Simulation summary

Within DFT (PBE), CeHf3O8 (Pm-3m, no. 221) (remark: doubtful: the cell and its end members may not have kept one structure) is found to have an energy relative to the composition-weighted average of CeO2 and HfO2 in their Fm-3m forms of 52.77 meV/atom.
Within MACE-MPA-0 (machine-learned potential), CeHfO4 (P4/mmm, no. 123) (remark: doubtful: the cell and its end members may not have kept one structure) is found to have an energy relative to the composition-weighted average of CeO2 and HfO2 in their Fm-3m forms of 51.70 meV/atom.